Simulation summary

* ordered Rb₀.₅K₁.₅N₂F [No. 8]: hybrid DFT (HSE06) density of states N(E) averaged over approximately EF ± 0.4 eV 0.331 states/eV per atom, K₂N₂F–Rb₂N₂F mixing energy (C2/m endmembers as reference) 3.284 meV per atom
* CSi₃ [No. 8]: DFT-PBEsol density of states N(E) averaged over approximately EF ± 0.4 eV 0.130 states/eV per atom, maximum zone-centre vibrational frequency of the computational cell 742.7 1/cm
* Hf₄TaW₃Si₄ [No. 121], ε_biax = -2.25% in the (001) plane, all other strains zero: DFT (r2SCAN) (remark: doubtful) density of states N(E) averaged over approximately EF ± 0.4 eV 0.416 states/eV per atom
* WInO₄ [No. 14], uniaxially strained by -3.6% along [100], zero transverse strain: hybrid DFT (HSE06) density of states N(E) averaged over approximately EF ± 0.4 eV 0.309 states/eV per atom, strain energy 13.51 meV per atom, applied uniaxial stress (σ > 0 for tension) -10.36 GPa
* WRu₃O₈ [No. 71]: vdW-DF density of states N(E) averaged over approximately EF ± 0.4 eV 0.486 states/eV per atom
* ScAgGa [No. 63]: hybrid DFT (HSE06) density of states N(E) averaged over approximately EF ± 0.4 eV 0.488 states/eV per atom
* Ti₃CoPt₂Ge₃ [No. 155]: DFT-PBEsol density of states N(E) averaged over approximately EF ± 0.4 eV 0.648 states/eV per atom, arithmetic mean of the Voigt and Reuss shear moduli 81.71 GPa, isotropic Young's modulus in the Voigt–Reuss–Hill (VRH) scheme 213.8 GPa, maximum zone-centre vibrational frequency of the computational cell 289.8 1/cm, TiPtGe–TiCoGe mixing energy (P-6m2 endmembers as reference) -11.00 meV per atom, isotropic Poisson ratio (VRH) 0.308
* Zr₃CuAu₂Ga₃Sn₃ [No. 2]: DFT-PBEsol density of states N(E) averaged over approximately EF ± 0.4 eV 0.406 states/eV per atom, arithmetic mean of the Voigt and Reuss shear moduli 44.30 GPa, isotropic Young's modulus in the Voigt–Reuss–Hill (VRH) scheme 118.1 GPa, maximum zone-centre vibrational frequency of the computational cell 227.0 1/cm, ZrAuGaSn–ZrCuGaSn mixing energy (Pmmm endmembers as reference) 4.162 meV per atom, isotropic Poisson ratio (VRH) 0.333
* Ta3Pt2 [Fmmm]: optB86b-vdW density of states N(E) averaged over approximately EF ± 0.4 eV 0.764 states/eV per atom
* Zr4Te3Se5 [Cm]: r²SCAN+D3(BJ) density of states N(E) averaged over approximately EF ± 0.4 eV 0.133 states/eV per atom, maximum zone-centre vibrational frequency of the computational cell 247.8 1/cm, ZrTe₂–ZrSe₂ mixing energy (P-3m1 endmembers as reference) 11.27 meV per atom
* B2 VRu [No. 221]: r²SCAN-L density of states N(E) averaged over approximately EF ± 0.4 eV 1.679 states/eV per atom
* FeNi₅ [No. 10]: hybrid DFT (HSE06) density of states N(E) averaged over approximately EF ± 0.4 eV 0.286 states/eV per atom, DOS spin polarization near EF -20.78 %, largest on-site spin moment 3.479 Bohr magnetons
* Y₃InSc₄Te₄ [No. 107]: DFT (r2SCAN) density of states N(E) averaged over approximately EF ± 0.4 eV 0.849 states/eV per atom, maximum zone-centre vibrational frequency of the computational cell 266.3 1/cm
* Ti₃C₂Sn MAX phase: DFT (r2SCAN) density of states N(E) averaged over approximately EF ± 0.4 eV 0.326 states/eV per atom
* NbRu [No. 65]: DFT (r2SCAN) density of states N(E) averaged over approximately EF ± 0.4 eV 0.903 states/eV per atom, maximum zone-centre vibrational frequency of the computational cell 237.9 1/cm
* Hf₆N₂O [No. 162]: hybrid DFT (HSE06) density of states N(E) averaged over approximately EF ± 0.4 eV 0.480 states/eV per atom